Calculated properties

Calculations on La2YLuO6 in Pm with r²SCAN (remark: doubtful: it includes the strain energy of another functional's geometry) yield a formation energy of -3.80 eV per atom.
Calculations on GeSb2Se4 in I-4m2 with LAK (remark: doubtful: it includes the strain energy of another functional's geometry) yield a formation energy of 0.00 eV per atom.
With SevenNet-0 (machine-learned potential), we obtain for VMnAs₂Br₂ in #6 (remark: doubtful: it relaxed to a cell whose proportions differ from the given one's by over 8%) a formation energy of -0.29 eV per atom.
Calculations on Mg₅S₃Te₂ in #119 with PET-OMat-S (machine-learned potential) yield a formation energy of -1.17 eV per atom.
Calculations on HTaO₃ in #167 with LAK yield a formation energy of -2.26 eV per atom.
Calculations on HfTaC₂ in #186 with r²SCAN (remark: doubtful: it includes the strain energy of another functional's geometry) yield a formation energy of -0.46 eV per atom.
With rVV10, we obtain for VTaCN in #25 a formation energy of -0.61 eV per atom.
Calculations on GeSiN₂O in #1 (P1 order with 64% unlike pairs) with r2SCAN+D3(BJ) (remark: doubtful: it includes the strain energy of another functional's geometry) yield a formation energy of -1.31 eV per atom.
Calculations on InAg₃ in #8 with PBEsol yield a formation energy of 0.00 eV per atom.
Calculations on TaNbP2 in C2 with r²SCAN yield a formation energy of -1.06 eV per atom.
With PBE, we obtain for InSbTe₃ in #71 a formation energy of -0.13 eV per atom.
Calculations on SbTaC₂ in #186 with LDA (remark: doubtful: it relaxed to a cell whose proportions differ from the given one's by over 8%) yield a formation energy of 0.75 eV per atom.
With PBEsol, we obtain for HgZnS2 in P3m1 a formation energy of -0.45 eV per atom.
With TPSS, we obtain for VSiC₂ in #156 (remark: doubtful: it includes the strain energy of another functional's geometry) a formation energy of -0.07 eV per atom.
With PBE, we obtain for AlYSc₂N₄ in #12 a formation energy of -1.53 eV per atom.
With MACE-MPA-0 (machine-learned potential), we obtain for Li4SrSe2I2 in P4/mmm a formation energy of -1.37 eV per atom.
With PBEsol, we obtain for RbKMg2F6 in Fm-3m a formation energy of -3.27 eV per atom.
Calculations on NbHfN₂ in #59 with PBEsol yield a formation energy of -1.59 eV per atom.
With vdW-DF-cx, we obtain for SnGeSi3 in Cm (remark: doubtful: it includes the strain energy of another functional's geometry) a formation energy of 0.09 eV per atom.
With PBEsol, we obtain for NbHfC₂ in #123 a formation energy of -0.82 eV per atom.
With PBE+D3(BJ)+SOC, we obtain for a two-dimensional (2D) nanosheet of AlLiI₄ (remark: doubtful: it includes the strain energy of another functional's geometry) a formation energy of -1.02 eV per atom.
With LDA, we obtain for ZrTi2Nb2N5 in R3m (remark: doubtful: it includes the strain energy of another functional's geometry) a formation energy of -2.05 eV per atom.
Calculations on Sc₂Ge₂S₅ in #164 with LDA yield a formation energy of -1.27 eV per atom.
With rSCAN, we obtain for SnMgCTe in #160 (remark: doubtful: it includes the strain energy of another functional's geometry) a formation energy of 0.47 eV per atom.
With PW91, we obtain for C5Si7 in P3m1 (remark: doubtful: it includes the strain energy of another functional's geometry) a formation energy of 0.14 eV per atom.
Calculations on Ni2CN in P4/mmm with PET-OMat-S (machine-learned potential) yield a formation energy of 0.82 eV per atom.
With PBEsol, we obtain for Si₂C in #227 a formation energy of 0.59 eV per atom.
Calculations on CaSrPCl in #123 with PBEsol yield a formation energy of -1.61 eV per atom.
Calculations on CrLa₂O₆ in #121 with PBE yield a formation energy of -2.82 eV per atom.
Calculations on RbO₄I in #216 with RPBE yield a formation energy of -0.30 eV per atom.
Calculations on WSTe in #160 with r2SCAN+rVV10 (remark: doubtful: it includes the strain energy of another functional's geometry) yield a formation energy of -0.45 eV per atom.
With LAK, we obtain for Al₃Ni₂Rh in #164 a formation energy of -0.74 eV per atom.